polar orthorhombic HfO₂ (space group Pca2_1) with compensating V_O on 1.56% of O sites and Y on 6.25% of cation sites, the dopants filling adjacent cation planes normal to the b axis in turn, unstressed Hf₃₀Y₂O₆₃ supercell, single-domain, long axis labelled 1, positive 3 along the polarization relative to the fluorite parent phase by r2SCAN+rVV10 → clamped-ion piezoelectric constant e33 0.57 C/m², internal-strain part of the piezoelectric constant e33 -2.10 C/m², clamped-ion elastic constant C33 442 GPa
dissociation step *CHCCHCHCHC → *CCHCHCHC + *CH on the (111) facet of Pt by rev-vdW-DF2 (remark: not checked against measurements) → reaction energy (each species adsorbed separately) -0.51 eV
amorphous In-Ga-Zn oxide (In:Ga:Zn = 3:2:1), O atom (bonded to 1 Ga and 2 Zn; 3.10 Å from the defect) at an O vacancy (charge +2; the missing O was bonded to 1 Ga and 3 Zn; nearest metals Zn at 2.4 Å, Zn at 2.5 Å, Zn at 2.6 Å, Ga at 2.7 Å and In at 3.1 Å) by r²SCAN (remark: not checked against measurements; a learned potential made the glass; without the cell's charged background, about 0.2 eV higher per unit of positive charge; with the core hole its sign may differ) → initial-state O 1s binding-energy shift (relative to its element's mean in the defect-free film) 0.04 eV, initial-state O 1s binding-energy shift (relative to the same atom without the defect) 0.32 eV
RuCp2 adsorbed on fluorinated bixbyite Y2O3(111), with 9.3 F per nm², molecular adsorption, coverage 0.52 nm⁻² by r2SCAN+rVV10 (remark: one of several forms of this termination) → shortest bond from adsorbate C to surface Y 2.90 Å, largest change in C-C bond length on adsorption 0.010 Å
α-cristobalite SiO₂(101) with 4.9 × 10¹⁴ Si-CH₃ cm⁻², etch step (*O)3Si(CH3) + HF(g) + HF(g) → (*O)2SiF(CH3) + *OH + HF(g) (HF breaking the Si-O back bond, with a second HF as the proton's relay), 1.63 nm² surface cell by HSE06-D3(BJ)//r2SCAN+rVV10 → calculated gap of the thin slab with its surface states (before the step) 7.36 eV, highest occupied level of the slab (before the step, relative to vacuum) -8.14 eV, lowest unoccupied level of the slab (before the step, relative to vacuum) -0.78 eV, calculated gap of the thin slab with its surface states (after the step, with any gaseous product gone) 7.24 eV, highest occupied level of the slab (after the step, with any gaseous product gone, relative to vacuum) -8.02 eV, lowest unoccupied level of the slab (after the step, with any gaseous product gone, relative to vacuum) -0.78 eV
the reaction Hf(CH3)2Cp2* → Hf(CH3)Cp2* + CH3* on Hf/N-terminated HfN(100) by RPBE//rev-vdW-DF2 (remark: this method puts whole depositions too far uphill; an adsorbed state has a lower form, perhaps behind a barrier) → reaction energy (each species adsorbed separately) 0.09 eV
zinc-blende gallium(III) arsenide in F-43m, As vacancy defect neighboring Zn substituting for Ga, energetically preferred configuration in each charge state by DD-r2SCAN → relaxation volume (charge +2, Fermi level at the valence band top) 19.6 Å³, relaxation volume (charge +2, Fermi level at the conduction band bottom) 56.1 Å³, slope of the formation energy with tensile biaxial strain in the (001) plane (charge +2, Fermi level at the valence band top) -105 meV/%, slope of the formation energy with tensile strain under uniaxial stress along [110] (charge +2, Fermi level at the valence band top, minimum over orientations) -61 meV/%, slope of the formation energy with tensile strain under uniaxial stress along [110] (charge +2, Fermi level at the valence band top, maximum over orientations) -42 meV/%
the reaction Rh(CH2CHCH)* → Rh* + CH2CHCH* on Al/Rh-terminated RhAl(110) precovered with 11.9 Al per nm², 1.01 nm² cell by r2SCAN+rVV10//rev-vdW-DF2 (remark: the same calculation in rev-vdW-DF2 missed its lab check on clean surfaces' barriers; the saddle has no imaginary mode on a rigid slab; the surface itself rearranges) → activation barrier from the adsorbed reactant 0.57 eV, reverse activation barrier from the separately adsorbed products 1.19 eV
amorphous In-Zn oxide (In:Zn = 1:2), In atom (bonded to 5 O at 2.09 to 2.22 Å) (the lower in coupling of 2 such), defect-free, quenched sample 7 by HSE06 on r2SCAN geometries (remark: such values missed their lab check, which had only other elements; a learned potential made the glass) → quadrupole coupling C_Q of ¹¹⁵In 170 MHz
In-Ga-Zn oxide (amorphous, 3:1:1 metal atomic ratio), In atom (with a share of the trapped electrons; neighbours O at 2.17, 2.22, 2.26, 2.29 and 2.34 Å; nearest metal In at 2.86 Å; 1.82 Å from the defect) at an O vacancy with one H 2.8 Å away (charge -1; as H on metal; the missing O was bonded to 3 In; the metals nearest to the vacant site are In at 1.6 Å, In at 1.8 Å, In at 2.3 Å, In at 3.2 Å and Ga at 3.6 Å) by HSE06 ΔSCF on r2SCAN geometries (remark: not checked against measurements; a learned potential made the glass; it may ionize in a larger cell; metals trap two of the electrons, and in HSE06 such forms are almost never as stable as charge +1; without the cell's charged background, about 0.2 eV higher per unit of positive charge) → core-level In 3d binding-energy shift (relative to its element's mean in the defect-free film) -0.41 eV
TS of the ligand exchange Rh(CH₃)F₅(g) + Al(CH₃)₃(g) → Rh(CH₃)₂F₄(g) + Al(CH₃)₂F(g), quartet path, step 2 of 2 by ωB97X-D3(BJ) → magnitude of the imaginary frequency 78 cm-1, F-Al distance (additional bond between the two reactants) 1.89 Å, F-Al Mayer bond order (additional bond between the two reactants) 0.41, total Hirshfeld charge on the first reactant's atoms -0.10 e, net spin population on the first reactant's atoms 2.13
α-Al₂O₃ (1-102) surface without adsorbates, etch step *OH + *OH → *O + H2O(g) (H2O forming from OH and a neighbouring OH; once the site has reacted with 2 HF), 1.22 nm² surface cell by rev-vdW-DF2//r2SCAN+rVV10 (remark: not checked against measurements; a better way to the gas may need less; the product is barely a minimum) → desorption energy of the gaseous product 2.24 eV
wurtzite zinc(II) oxide, S substituting for O, +1 charge state, S = 1/2, symmetry close to C1 by r2SCAN on HSE06 geometries (remark: this charge is never the stable one; not fully relaxed; probably depends on the cell's size; sensitive to the k-mesh) → net spin on all the O atoms 0.70 electrons, net spin on all the S atoms 0.10 electrons, net spin on all the Zn atoms 0.19 electrons
cubic metallic rhodium (Rh) in Fm-3m, vacancy-assisted Sb migration, substitutional on the Rh site, paired with V_Rh by PBEsol on r2SCAN geometries (remark: not checked against measurements) → migration barrier (in all three dimensions) 2.12 eV, top of the highest hop in which the guest moves (above the lowest guest-vacancy pair) 0.92 eV, solute-vacancy binding energy (positive if they attract) 0.53 eV
solid Sr(C12H26O6)(hfac)2 (C12H26O6 has SMILES COCCOCCOCCOCCOCCOC), molecular crystal, space group C2/c, 4 formula units per primitive cell, hypothetical packing copied from the Ba analogue by rev-vdW-DF2 → density 1.714 g/cm³, lattice constant along the unique axis 13.969 Å
gaseous AlMe2(dmp), name: (3-dimethylaminopropyl)dimethylaluminium by binary-encounter-Bethe (BEB) theory on G0W0 levels//ωB97X-D3(BJ) (remark: not checked against measurements) → total electron-impact ionization cross section at 70 eV 27.1 Å², total electron-impact ionization cross section at 100 eV 26.0 Å², total electron-impact ionization cross section at 200 eV 20.2 Å², total electron-impact ionization cross section at 500 eV 11.6 Å², total electron-impact ionization cross section at 1000 eV 7.01 Å²